CH3C(CH)NCH adsorbed on the (111) facet of CoSi2 with Si as the terminating layer | rev-vdW-DF2 (remark: this method missed its lab check) | formation energy (against CH4(g), NH3(g) and H2(g)) 4.36 eV
CH3CH2CH2C(ads) on Ru(0001) | optB88-vdW//rev-vdW-DF2 (remark: the same calculation in rev-vdW-DF2 missed its lab check) | formation energy (against CH4(g) and H2(g)) 1.90 eV
Mo(CH3C(CH2)(CH3)N) moiety bound to the (111) face of elemental molybdenum | r2SCAN+rVV10//rev-vdW-DF2 (remark: the same calculation in rev-vdW-DF2 missed its lab check) | formation energy (against Mo(s), CH4(g), NH3(g) and H2(g)) 2.02 eV
one added water molecule (whole or as two hydroxyls) in amorphous In-Zn oxide (In:Zn = 5:1), at a site beside a void where it rests at charge 0 as two hydroxyls, with O bonded to In at 2.25 Å, In at 2.33 Å, In at 2.36 Å, and O bonded to In at 2.18 Å, In at 2.28 Å, In at 2.35 Å, Fermi level at the conduction band minimum, against water vapour | HISS (remark: a learned potential made the glass; not checked against measurements, and a related check on crystals missed; without dispersion; one site in one model) | formation energy (charge 0) -1.54 eV
one added water molecule (whole or as two hydroxyls) in amorphous In-Zn oxide (In:Zn = 1:2), at a site beside a void where it rests at charge 0 as two hydroxyls, with O bonded to Zn at 1.95 Å, In at 2.19 Å, Zn at 2.29 Å, and O bonded to Zn at 1.96 Å, Zn at 1.98 Å, Zn at 2.46 Å, Fermi level at the conduction band minimum, against water vapour | HSE06 (remark: a learned potential made the glass; not checked against measurements, and a related check on crystals missed; without dispersion; one site in one model) | formation energy (charge 0) -0.75 eV
an O vacancy holding two H in amorphous In-Ga-Zn oxide (In:Ga:Zn = 3:1:2), mean over sites, Fermi level at the conduction band minimum, against ½O2 and ½H2 | HISS (remark: a learned potential made the glass; not checked against measurements) | formation energy (charge +2) 2.95 eV | formation energy (charge 0) 4.08 eV
CH2CHCH(ads) on Rh(111) | RPBE//rev-vdW-DF2 (remark: the same calculation in rev-vdW-DF2 missed its lab check) | formation energy (against CH4(g) and H2(g)) 3.50 eV
CH2CN adsorbed on Al/Co-terminated CoAl(110) | r2SCAN+rVV10//rev-vdW-DF2 (remark: the same calculation in rev-vdW-DF2 missed its lab check; the slab's lower magnetic state isn't used) | formation energy (against CH4(g), NH3(g) and H2(g)) 2.64 eV
doubly H-occupied O vacancy in amorphous indium gallium zinc oxide (In:Ga:Zn = 1:3:6), site average, E_F at the conduction-band edge, referenced to ½O2 and ½H2 | HISS (remark: a learned potential made the glass; not checked against measurements) | formation energy (charge +2) 4.12 eV | formation energy (charge 0) 3.84 eV
Ru(Me-amd)(CO) adsorbed on Ru/Si-terminated CsCl-type RuSi(110), Me-amd: N,N'-dimethylacetamidinate | optB88-vdW//rev-vdW-DF2 (remark: the same calculation in rev-vdW-DF2 missed its lab check) | formation energy (against Ru(s), CH4(g), NH3(g), H2O(g) and H2(g)) 4.80 eV
cyclo[CH2CH2CHCHCH] adsorbed on Hf/N-terminated HfN(100) | rev-vdW-DF2 (remark: this method missed its lab check; the program warned about an electronic state) | formation energy (against CH4(g) and H2(g)) 3.89 eV
substitutional nitrogen impurity (N_O) in amorphous In-Ga-Zn-O of composition In:Ga:Zn = 2:2:1, where the host O had bonds of 1.89 Å to Ga and 2.08 and 2.09 Å to In, Fermi level at the bottom of the conduction band, with respect to 1/2 N2 and 1/2 O2 | DD-PBE0 (remark: a learned potential made the glass; not checked against measurements, and a related check on crystals missed; a single hole may be bound too weakly; one site in one model) | formation energy (charge 0) 4.54 eV
CH2N on the Mo/Si-terminated (110) surface of tetragonal MoSi2 | rev-vdW-DF2 (remark: this method missed its lab check) | formation energy (against CH4(g), NH3(g) and H2(g)) 0.44 eV
PF2 adsorbed on the (111) facet of NiSi2 with Si as the terminating layer | r2SCAN+rVV10//rev-vdW-DF2 (remark: the same calculation in rev-vdW-DF2 missed its lab check) | formation energy (against HF(g), PH3(g) and H2(g)) -1.14 eV
CH3C(O)2CHC(CH3)O(ads) on Ni(111) | rev-vdW-DF2 (remark: this method missed its lab check; some starts fell apart, so it may be short-lived) | formation energy (against CH4(g), H2O(g) and H2(g)) 5.23 eV
substitutional nitrogen impurity (N_O) in amorphous In-Ga-Zn-O of composition In:Ga:Zn = 1:1:4, where the host O had bonds of 1.82 Å to Ga and 1.90 and 1.94 Å to Zn, Fermi level at the bottom of the conduction band, with respect to 1/2 N2 and 1/2 O2 | HSE06 (relaxed in HSE06) (remark: a learned potential made the glass; not checked against measurements, and a related check on crystals missed; one site in one model) | formation energy (charge +1) 5.41 eV | formation energy (charge 0) 4.51 eV | formation energy (charge -1) 3.96 eV